Task: estimate the HSE06 ΔSCF on r2SCAN+rVV10 geometries result for a surface Hf atom (bonded to 6 O, and to N of the adsorbate; 1.5 Å below the adsorbate-free surface's top heavy atom) beside intact adsorbed NEt3 on (-111)-oriented monoclinic HfO2 after surface hydroxylation (2.3 × 10¹⁴ terminal and 2.3 × 10¹⁴ bridging OH groups/cm²) (adsorption density 0.76 nm⁻²) (remark: its lab check passed, but had no case like this; its calibration, in a metal, may not carry over; less sure for a transition metal in a compound).
Answer: BE(Hf 4f7/2) relative to E_vac of the surface prior to adsorption (single-line experimental calibration) 21.58 eV

Task: estimate the optB88-vdW//rev-vdW-DF2 result for H loss from SiH2I2* to give SiHI2* and H* on the Si-terminated (210) facet of TiSi (axis convention b < c < a) (remark: the same calculation in rev-vdW-DF2 missed its lab check; it probably has a faster way to split).
Answer: E_a from the adsorbed reactant 0.31 eV and transition-state energy relative to the gas-phase reactant -1.70 eV

Q: What does r²SCAN give for an O atom (of a hydroxyl; neighbours Ga at 1.98 Å (which has 4 O), Zn at 2.04 Å (4 O), Zn at 2.05 Å (4 O); H at 0.974 Å; 0.97 Å from the defect) at an O vacancy holding two H (charge +2; as one H on metal and a hydroxyl; the missing O was bonded to 3 Ga; nearest metals Ga at 1.6 Å, Ga at 2.0 Å, Ga at 2.3 Å, Zn at 3.1 Å and Ga at 3.2 Å) in amorphous Ga-Zn oxide (Ga:Zn = 2:1) (remark: such values missed their lab check; a learned potential made the glass)?
A: The ¹⁷O quadrupolar coupling constant C_Q is -5.91 MHz and the EFG tensor asymmetry is 0.69.

Task: estimate the PBEsol ΔSCF on r2SCAN+rVV10 geometries result for a surface Ga atom (bonded to 3 O, and to C of the adsorbate; 1.9 Å below the adsorbate-free surface's top heavy atom) beside intact adsorbed hexafluorobutadiene on bare amorphous InGaZnO4 (coverage 0.86 per nm²) (remark: its lab check passed, but had no case like this; one small patch, and a learned potential made the glass; a bond of the surface opens).
Answer: Ga 2p3/2 binding energy shift relative to the substrate peak -0.11 eV

Task: estimate the r2SCAN ΔSCF on r2SCAN+rVV10 geometries result for a Cl atom (bonded to B; accepting an H bond from O; one of 3 alike) of intact adsorbed BCl3 on (111)-oriented TiN with O on every N site of the next growth layer and H attached to one of every three such O atoms (adsorption density 1.08 nm⁻²) (remark: not checked against measurements; an idealized termination).
Answer: Cl 2p3/2 BE shift (after adding the work function of the surface without adsorbates, reference: Cl attached to B in BCl3 vapor) -4.07 eV, Cl 2p3/2 initial-state shift vs. B-bound Cl in BCl3(g), adsorbate-free surface work function added -2.17 eV and final-state contribution to the Cl 2p3/2 core-level shift relative to Cl bonded to B in gas-phase BCl3, with the work function of the adsorbate-free surface added -1.90 eV

Task: estimate the CCSD(T)//ωB97X-D3(BJ) result for gaseous Co(NMe2) (name: (dimethylamido)cobalt) (remark: not checked against measurements; a ground state's spin is unsure; not a one-electron transition, so may not be a spectrum's first strong band).
Answer: vertical IP 6.80 eV

Task: estimate the ωB97M-V//ωB97X-D3(BJ) result for the gas-phase dissociation Mn(OH)(CO)3⁺ → Mn(CO)3 + OH⁺ (remark: not checked against measurements; the double hybrid and the other functionals disagree; far from the other functionals).
Answer: energy change on dissociation at 0 K 10.40 eV

Task: estimate the LAK with a full core hole on r2SCAN geometries result for an O atom (neighbours Ga at 1.86 Å (which has 5 O), Zn at 1.91 Å (4 O), In at 2.06 Å (5 O); 2.53 Å from the defect) at an O vacancy (charge +2; the missing O was bonded to 1 In and 2 Ga; nearest metals In at 1.8 Å, Ga at 1.9 Å, Ga at 2.2 Å, Ga at 3.5 Å and Zn at 3.7 Å) in amorphous phase of In-Ga-Zn-O with 1:2:1 cation stoichiometry (1 eV smearing, energy calibration from the experimental ZnO peak position) (remark: such values missed their lab check; a learned potential made the glass; includes a lasting rearrangement of the glass).
Answer: leading-edge position of the O K-edge XAS at σ_abs = 0.25 Mb 531.44 eV, O K-edge absorption centroid position in the 528–548 eV window 538.90 eV, energy of the 1st of 4 peaks in the oxygen K-edge X-ray absorption spectrum 534.9 eV, O K-edge XAS peak position (peak 2 of 4) 538.5 eV, O K-edge XAS peak energy E_peak (3rd of 4) 541.2 eV and oxygen K-edge absorption peak energy (4th of 4 peaks) 543.8 eV

Q: What does r2SCAN ΔSCF on r2SCAN+rVV10 geometries give for an F atom (in F5Mo; bonded to Mo, and to Co of the surface; F-Mo 2.04 Å, F-surface Co 2.02 Å; one of 2 alike) of reacted MoF6 (split into F5Mo (on Co) and F (on Co)) on bare Co(0001) surface (adsorption density 1.19 nm⁻²) (remark: not checked against measurements; other products may be lower)?
A: The F 1s BE shift (after adding the work function of the surface without adsorbates, reference: F attached to Mo in MoF6 vapor) is -4.68 eV, the F 1s initial-state shift vs. Mo-bound F in MoF6(g), adsorbate-free surface work function added is -1.86 eV and the final-state contribution to the F 1s core-level shift relative to F bonded to Mo in gas-phase MoF6, with the work function of the adsorbate-free surface added is -2.82 eV.

Task: estimate the HSE06//r2SCAN+rVV10 result for initially unmodified, bare monoclinic ZrO2(-111) in which 6.8 O per square nanometre have each given way to 2 F (periodic surface cell, 1.33 nm² in area).
Answer: ΔE_vac vs. the unmodified surface (referenced to the potential deep in the slab) 2.37 eV

Q: What does LDA give for Gd-substituted polar orthorhombic Hf0.5Zr0.5O2 with Gd on 6.25% of cation sites and 1.56% of the O sites vacant to compensate it (epitaxially strained to the (001) plane of the polar phase at -1% biaxial strain, in its own lowest-energy orientation, single Hf15Zr15Gd2O63 SQS) (remark: not checked against measurements)?
A: The shortest axis of the pseudocubic unit cell is 4.965 angstrom, the b_pc (a_pc ≤ b_pc ≤ c_pc) is 5.082 angstrom and the longest edge of the pseudocubic cell is 5.161 angstrom.

Task: estimate the PBE0-D3(BJ)//ωB97X-D3(BJ) result for the gas-phase reaction Ru(cyclo[CHCHCHCHN])(EtCp) + Si(OH)(OSiH3)3 → Ru(EtCp)(OH) + Si(OSiH3)3(cyclo[NCHCHCHCH]) (second reactant: a molecular model of a lone silanol; surface modeled: silica) (remark: not checked against measurements).
Answer: H(products) − H(reactants) at 298 K 212.8 kJ mol⁻¹

Task: estimate the ωB97M-V//ωB97X-D3(BJ) result for the dissociation of gaseous RuCl2(OH) into RuCl2 and OH (remark: not checked against measurements; a ground state's spin is unsure).
Answer: energy required to break the bond at T = 0 K 2.40 eV

Q: What does rev-vdW-DF2 give for an ordered monolayer of the carboxylic acid C12H24O2 (R-COOH → RCOO* + ½ H2, R = undecyl) on clean molybdenum (110) surface (areal density 4.77 nm⁻², 1-molecule supercell) (remark: a carboxylate has bent over, and binds through its carbon too)?
A: The total number of gauche linkages in the tails is 0 per cell, the average number of bonds anchoring the adsorbate to the surface is 6 per molecule, the bond length ⟨r(O_mol–Mo_surf)⟩ is 2.17 angstrom and the bond length ⟨r(C_mol–Mo_surf)⟩ is 2.45 angstrom.

Task: estimate the PBEsol ΔSCF on r2SCAN+rVV10 geometries result for an O atom (bonded to N, and to Ru of the surface) of intact adsorbed N2O on bare RuAl(110) (coverage 1.00 per nm²) (remark: its lab check passed, but had no case like this; at best metastable, as a reacted form is lower).
Answer: binding energy E_b of the oxygen 1s level with respect to the Fermi energy after calibration to one experimental line 530.51 eV

Q: What does r²SCAN give for O migration by the interstitial mechanism in zinc-blende AlAs in F-43m (path: the lowest for long-range travel, charge -2) (remark: a rival form or path lies close; not checked against measurements)?
A: The ΔP_min, lowest principal value of the transition-state elastic dipole tensor less the orientational average of the ground-state one (P > 0 for expansion) is -9.2 eV, the middle principal value of the elastic dipole difference between the transition state and the orientational average of the ground state, positive for expansion is -7.0 eV and the largest principal value of the saddle-point elastic dipole tensor relative to the orientationally averaged ground-state dipole tensor (positive for lattice expansion) is 10.5 eV.